Computed values

Ti3MoRh2 (P4/mmm) / SevenNet-0 (machine-learned potential) / lowest optical phonon at the zone centre (negative if imaginary) 39.64 cm⁻¹